DFT results

HSE06 with spin-orbit coupling gives B3Se2S [P-3m1] a theoretical bandgap energy of 2.45 eV. HSE06 predicts that Be2Si2SbAs3 [C2] has a theoretical bandgap energy of 1.40 eV.